First-principles data

When wurtzite-structure AlN containing 16.7 at.% calcium and 16.7 at.% hafnium relative to total cations (cell and ions relaxed to zero stress, single Al32Ca8Hf8N48 SQS cell) is calculated with LDA (remark: the same calculation in r2SCAN+rVV10 missed its lab check), the high-frequency relative permittivity ε∞ perpendicular to c is 5.37 and the high-frequency relative permittivity ε∞ along c is 5.58.
When a self-supporting film (orientation (100), thickness 0.64 nm) of titanium nitride in Fm-3m (thickness: 3 atomic layers, adsorbate: F (ordered, top side only), coverage: 5.6 atoms/nm²) is calculated with PBEsol on rescaled r²SCAN geometries (remark: this method missed its lab check on elements' work functions), the work function Φ averaged over both faces is 4.20 eV.
When Hf0.5Zr0.5O2:Ce (Pca2₁, Ce on 12.5% of cation sites) (single-domain (001) epitaxial film at -2% in-plane biaxial strain, single Hf14Zr14Ce4O64 SQS, 1 ∥ long axis, 3 ∥ polarization defined relative to the fluorite phase) is calculated with r²SCAN (remark: not checked against measurements), the stiffness matrix element C11 is 413 GPa, the stiffness matrix element C22 is 398 GPa, the stiffness matrix element C33 is 417 GPa, the stiffness matrix element C23 is 155 GPa, the stiffness matrix element C13 is 141 GPa and the stiffness matrix element C12 is 185 GPa.
When the layered hexagonal polymorph of ZnO with its layers kept planar (epitaxial constraint: wurtzite-phase (0001), biaxial strain 0%) is calculated with LDA (remark: not checked against measurements), the energy difference from the wurtzite film, E − E_film(wurtzite) is 268.8 meV per formula unit.
When an In atom (bonded to 5 O; 3.88 Å from the defect) at an O vacancy holding one H (charge +1; as H on metal; the missing O was bonded to 1 In, 1 Ga and 1 Zn; nearest metals Zn at 1.9 Å, In at 2.2 Å, Zn at 2.7 Å, Ga at 2.9 Å and In at 3.2 Å) in low-density non-crystalline InGaZnO4 (mass density 5.24 g/cm³) is calculated with r²SCAN (remark: not checked against measurements; a learned potential made the glass; without the cell's charged background, about 0.2 eV higher per unit of positive charge; with the core hole its sign may differ), the initial-state chemical shift of the In 1s binding energy from its mean in the defect-free film is 0.33 eV and the initial-state chemical shift of the In 1s XPS binding energy from the same atom's defect-free value is -0.04 eV.
We ran HSE06 on r²SCAN+rVV10 geometries on La-doped ferroelectric HfO2 (Pca21, 6.25% cation substitution, 1.56% of O sites vacant for charge compensation) with dopants filling adjacent (001) cation planes one after another (uniform P → −P switching, O through the cation planes via Pbcm, unstressed Hf30La2O63 cell) and found that its theoretical band gap Eg (at the transition state) is 4.74 eV.
When Al on Hf's site in monoclinic HfO2 in P21/c (charge +1, no free-carrier scattering, 1e20 defects/cm³, averaged over directions) is calculated with r²SCAN + T-matrix and Boltzmann transport (remark: this method missed its lab check on dopants that give free carriers; the defect's scattering is probably a little low; the host's anharmonic force constants fit less well than usual), the decrease in the lattice contribution to the thermal conductivity at 300 K is 29 % and the 1/κ_defective − 1/κ_pristine at 300 K is 32 m K/kW.
We ran HSE06 on Se adatom on free-standing monolayer 2H-MoTe2 (remark: the defect holds the carrier little better than the perfect sheet does; a charge is only barely stable; such values missed their lab check) and found that its (1-/0) charge transition level above the VBM is 1.50 eV, its (1-/0) charge transition level below the CBM is 0.06 eV and its vacuum-referenced (0/-1) charge transition level is -3.71 eV.
When the gas-phase dissociative electron attachment e⁻ + ZrF2(NH2) → ZrF(NH2) + F⁻ is calculated with B2GP-PLYP-D3(BJ)//ωB97X-D3(BJ) (remark: not checked against measurements; a ground state's spin is unsure), the thermochemical threshold at 0 K is 3.68 eV.
We ran ωB97X-D3(BJ) on gaseous SnHMe⁺ (doublet, rearranged, cation of: hydrido(methyl)tin) and found that its Sn-C internuclear distance is 2.752 Å.
When SbEt3 adsorbed on α-cristobalite SiO2(101) with 4.9 single silanols per nm² (intact molecule, surface coverage 0.61 nm^-2) is calculated with HSE06-D3//r²SCAN+rVV10 (remark: the same calculation in r2SCAN+rVV10 missed its lab check), the adsorption energy E_ads (negative = exothermic) is -0.81 eV.
We ran HSE06-D3(BJ)//r²SCAN+rVV10 on the reaction Ru(tmm)(CO)3 → Ru(tmm)(CO)2* + CO (Ru(tmm)(CO)3 = tricarbonyl(trimethylenemethane)ruthenium) at a full inhibitor layer of butylamine (bound by BuNH2 → C4H11N*; 1.7 per nm²) on amorphous Si3N4 with 4.3 NH2 and 4.3 NH per nm² (1.16 nm² cell) (remark: not checked against measurements; its edge-sharing tetrahedra may be unusually reactive; one patch of a glass that a learned potential made; the reference layer relaxed to a lower form; the slab has a lower form) and found that its ΔEr for forming the adsorbed products from the non-interacting reactants is 0.23 eV and its ΔEr for non-interacting reactants going to non-interacting products is 0.33 eV.
We ran r²SCAN on an In atom (bonded to 5 O and 1 H; to 6 O without the defect; 2.05 Å from the defect) at an O vacancy holding one H (charge -1; as H on metal; the missing O was bonded to 4 In; nearest metals In at 2.1 Å, In at 2.3 Å, In at 2.3 Å, In at 2.6 Å and Ga at 3.1 Å) in amorphous In-Ga oxide (In:Ga = 1:1) (remark: not checked against measurements; a learned potential made the glass; it may ionize in a larger cell; metals trap two of the electrons, and in HSE06 such forms are almost never as stable as charge +1; without the cell's charged background, about 0.2 eV higher per unit of positive charge; with the core hole its sign may differ) and found that its initial-state chemical shift of the In 1s binding energy from its mean in the defect-free film is -0.02 eV and its initial-state chemical shift of the In 1s XPS binding energy from the same atom's defect-free value is 0.17 eV.
When an isolated pair of neutral Mg and I atoms (lowest electronic state found, relative to the separate atoms) is calculated with scalar-relativistic CCSD(T) (remark: not checked against measurements), the interaction energy ΔE_int at 1.1 Å is 75.09 eV, the interaction energy ΔE_int at 1.2 Å is 51.81 eV, the interaction energy ΔE_int at 1.3 Å is 36.36 eV, the interaction energy ΔE_int at 1.4 Å is 25.53 eV, the interaction energy ΔE_int at 1.5 Å is 17.64 eV and the interaction energy ΔE_int at 1.6 Å is 11.80 eV.
When the reaction Ru(chd)(CO)3* → Ru(CO)3* + chd* on Ru(10-15) (chd: 1,3-cyclohexadiene) is calculated with RPBE//rev-vdW-DF2 (remark: this method puts whole depositions too far uphill), the ΔEr (each adsorbed species calculated separately) is -1.91 eV.
When an O atom (bonded to 1 In, 1 Ga and 1 Zn; to 1 In, 1 Ga and 2 Zn without the defect; 2.87 Å from the defect) at an O vacancy holding two H (charge +2; as one H on metal and a hydroxyl; the missing O was bonded to 1 In and 3 Zn; nearest metals Zn at 1.9 Å, Zn at 2.0 Å, Zn at 2.4 Å, In at 2.6 Å and Ga at 3.1 Å) in a-InGaZnO (In:Ga:Zn = 1:1:4) is calculated with r²SCAN (remark: such values missed their lab check; a learned potential made the glass), the ¹⁷O quadrupolar coupling constant C_Q is 4.30 MHz and the electric-field-gradient (EFG) asymmetry η is 0.59.
When the reaction cyclo[C(CH2CH3)CH2CH2CHCH]* → EtCpH* + H* on Co/Si-terminated CoSi2(110) (EtCpH: 1-ethylcyclopentadiene) is calculated with r²SCAN+rVV10//rev-vdW-DF2 (remark: the same calculation in rev-vdW-DF2 missed its lab check), the transition-state energy relative to the adsorbed reactant is 0.51 eV.
When the third transition state in the aqueous cleavage of the Si-O bond of Si(OH)3-OSiH3 (a cluster model of SiO2) by NH2OH (by its O) (3 further explicit waters, etchant at 1 mol/L, associative path; at this point: Si-O breaks) is calculated with B3LYP-D4/C-PCM, the Si–O(leaving group) distance is 2.223 Å and the imaginary-mode frequency νi (magnitude) is 122 cm-1.
When vacancy-compensated Zn-doped wurtzite Al0.67Sc0.33N (Zn on 18.8% of cation sites, vacancies on 6.25% of N sites) (cell and ions relaxed to zero stress, single Al23Sc16Zn9N45 SQS cell) is calculated with HSE06, the κ⊥ (static, perpendicular to c, fixed strain) is 9.32 and the static dielectric constant along c at fixed strain is 14.08.
When the reaction Mo(acac)3(g) + 15/2 CH3CH(CH3)OH(g) → Mo(s) + 15/2 CH3C(CH3)O(g) + 2 CH3CHO(g) + 4 CO(g) + 7 CH4(g) (acac: acetylacetonate) is calculated with optB88-vdW//rev-vdW-DF2 (remark: this method missed its lab check, putting depositions too far uphill), the electronic energy of reaction is 5.84 eV, the ΔG at 200 °C with each gas at 1 bar is -4.86 eV, the ΔG at 300 °C with each gas at 1 bar is -6.81 eV and the ΔG at 400 °C with each gas at 1 bar is -8.75 eV.
We ran binary-encounter-Bethe (BEB) theory on Hartree-Fock orbitals with an ωB97M-V threshold on gaseous FeCp(SiH3)(CO)2 (name: dicarbonyl(cyclopentadienyl)(silyl)iron) (remark: not checked against measurements; Hartree-Fock's electronic state may differ from DFT's) and found that its electron-impact ionization rate constant (Maxwellian EEDF, Te = 2 eV) is 6.6e-16 m³/s, its electron-impact ionization rate constant (Maxwellian EEDF, Te = 3 eV) is 4.4e-15 m³/s, its electron-impact ionization rate constant (Maxwellian EEDF, Te = 5 eV) is 2.6e-14 m³/s and its electron-impact ionization rate constant (Maxwellian EEDF, Te = 10 eV) is 1.3e-13 m³/s.
When the N_i defect in 4H-silicon carbide (net spin moment: 1 μB for charge 0, 0 μB for charge -1, metastable defect configuration for charge -1) is calculated with DD-r²SCAN + one-dimensional multiphonon theory with HSE06 coupling (remark: from an extrapolated curve; other routes probably dominate; such values missed their lab check badly, and real capture can be far faster), the hole trapping cross-section at 300 K, direct multiphonon mechanism, trap charge -1 before capture is 1.3e-20 cm².
When a Ga atom (bonded to 4 O; 3.76 Å from the defect) at interstitial H (charge -1; as a hydroxyl; nearest metals Ga at 2.4 Å, Ga at 2.7 Å, Ga at 2.8 Å, Ga at 2.9 Å and Ga at 3.1 Å) in amorphous Ga2O3 is calculated with r²SCAN (remark: such values missed their lab check; a learned potential made the glass; metals trap two of the electrons, and in HSE06 such forms are almost never as stable as charge +1), the ⁷¹Ga quadrupole coupling constant (C_Q) is -14.7 MHz and the electric-field-gradient (EFG) asymmetry η is 0.47.
We ran PBEsol ΔSCF on r²SCAN+rVV10 geometries on a B atom (bonded to 3 F, and to O of the surface) of intact adsorbed BF3 on surface-hydroxylated (0001) α-Al2O3 (areal density of bridging OH = 15.3 nm⁻²) (at a coverage of 0.73/nm²) (remark: its lab check passed, but had no case like this) and found that its B 1s XPS binding energy referred to the vacuum level of the surface before adsorption and calibrated to a single measured peak is 198.68 eV.